Relaxed structures from a DFT study of a free-standing 2.84 nm thick (10-10) film of Ni2Al3 (P-3m1); 25 atomic layers, both faces Al-terminated

They can include metastable forms, forms that only their symmetry keeps from distorting, and reference structures, such as a clean host or a free molecule. Many lattices were held, and may come from another functional.

A film (25 Al and 16 Ni atoms), relaxed in PBEsol:
41
Lattice="4.0005 0 0 0 4.8657 0 0 0 42.7" pbc="T T F"
Al 0 0.292 7.546
Ni 2 0.654 8.622
Al 2 3.083 8.648
Ni 0 4.113 9.758
Al 0 1.691 9.867
Al 2 4.827 10.935
Ni 0 0.696 12.121
Al 0 3.147 12.114
Al 2 1.704 13.258
Ni 2 4.147 13.253
Al 0 4.853 14.424
Ni 2 0.708 15.567
Al 2 3.149 15.576
Al 0 1.712 16.725
Ni 0 4.153 16.728
Al 2 0.001 17.882
Ni 0 0.709 19.039
Al 0 3.151 19.037
Al 2 1.714 20.194
Ni 2 4.154 20.194
Al 0 0 21.35
Ni 2 0.712 22.506
Al 2 3.151 22.506
Al 0 1.714 23.663
Ni 0 4.157 23.661
Al 2 4.865 24.818
Ni 0 0.712 25.972
Al 0 3.154 25.975
Al 2 1.717 27.124
Ni 2 4.157 27.133
Al 0 0.012 28.276
Ni 2 0.719 29.447
Al 2 3.162 29.442
Al 0 1.719 30.586
Ni 0 4.17 30.579
Al 2 0.039 31.765
Al 0 3.174 32.833
Ni 0 0.753 32.942
Al 2 1.783 34.052
Ni 2 4.211 34.078
Al 0 4.574 35.154

A film (25 Al and 16 Ni atoms), relaxed in r2SCAN:
41
Lattice="4.0005 0 0 0 4.8657 0 0 0 42.7" pbc="T T F"
Al 0 0.295 7.559
Ni 2 0.668 8.616
Al 2 3.099 8.655
Ni 0 4.119 9.763
Al 0 1.697 9.861
Al 2 4.834 10.935
Ni 0 0.696 12.118
Al 0 3.147 12.114
Al 2 1.694 13.261
Ni 2 4.137 13.255
Al 0 4.845 14.424
Ni 2 0.703 15.565
Al 2 3.144 15.579
Al 0 1.7 16.725
Ni 0 4.143 16.728
Al 2 4.862 17.882
Ni 0 0.709 19.038
Al 0 3.153 19.035
Al 2 1.709 20.193
Ni 2 4.151 20.196
Al 0 0 21.35
Ni 2 0.715 22.504
Al 2 3.157 22.507
Al 0 1.713 23.665
Ni 0 4.156 23.662
Al 2 0.004 24.818
Ni 0 0.723 25.972
Al 0 3.166 25.975
Al 2 1.721 27.121
Ni 2 4.163 27.135
Al 0 0.02 28.276
Ni 2 0.729 29.445
Al 2 3.172 29.439
Al 0 1.719 30.586
Ni 0 4.17 30.582
Al 2 0.032 31.765
Al 0 3.169 32.839
Ni 0 0.747 32.937
Al 2 1.767 34.045
Ni 2 4.197 34.084
Al 0 4.571 35.141
